Computed values

formula  space group  case  functional  remark  ΔEf [eV]
Bi2InSb3Te9  P3m1  neutral Sb_i defect, 45-atom supercell, elemental reference states  rVV10  doubtful: a label or description may not fit the structure that was computed  1.15